First-principles data

We ran r²SCAN on AcZn2VN4 [I-42m] (-2% uniaxial strain along [001]) and found that its mean transverse strain is 0.594 %.

When 2H-SnS2 [P-3m1, #164] (-3% [1-100] uniaxial strain) is calculated with r²SCAN+D3(BJ), the mean transverse strain is 0.810 %.

When 21R-SiC (+2.4% [1-100] uniaxial strain) is calculated with r²SCAN, the mean transverse strain is -0.309 %.

We ran r²SCAN on Ga3BP4 [R3m, #160] (+1% [0001] uniaxial strain) and found that its mean transverse strain is -0.184 %.

When GeSi2 [P3m1, #156] (+2.4% [0001] uniaxial strain) is calculated with r²SCAN, the mean transverse strain is -0.346 %.

We ran r²SCAN on GaAl3AsSb3 [R3m, #160] (+1.5% [1-100] uniaxial strain) and found that its mean transverse strain is -0.345 %.

When Pb3Sn3S4Se2 [P3m1, #156] (+2% [0001] uniaxial strain) is calculated with r²SCAN, the mean transverse strain is -0.511 %.

When 1T-TaSe2 [P-3m1, #164] (-0.8% [11-20] uniaxial strain) is calculated with r²SCAN+D3(BJ), the mean transverse strain is 0.164 %.

We ran r²SCAN+rVV10 on Ge2S3 [R-3, #148] (+2% [0001] uniaxial strain) and found that its mean transverse strain is -0.231 %.

We ran HSE on Sr2Ca2Bi2S [I4/mmm] (-3% uniaxial strain along [001]) and found that its mean transverse strain is 0.449 %.

When MgCd3Hg2Te6 [P3m1, #156] (+1.2% [1-100] uniaxial strain) is calculated with r²SCAN, the mean transverse strain is -0.401 %.

We ran HSE on Sr2CoZnO2Se2 [P3m1] (-1% uniaxial strain along [11-20]) (remark: not the ground state) and found that its mean transverse strain is 0.316 %.

When CdZn3Se2Te2 [R3m] (+0.75% uniaxial strain along [11-20]) is calculated with HSE, the mean transverse strain is -0.215 %.

When CsY2TlSe4 [P-6m2, #187] (-0.5% [0001] uniaxial strain) is calculated with r²SCAN, the mean transverse strain is 0.127 %.

When In3Ga2AsSb4 [R3m, #160] (-2.25% [0001] uniaxial strain) is calculated with r²SCAN, the mean transverse strain is 0.522 %.

When K2BaMo2O8 [R-3m, #166] (-2% [1-100] uniaxial strain) is calculated with r²SCAN, the mean transverse strain is 0.621 %.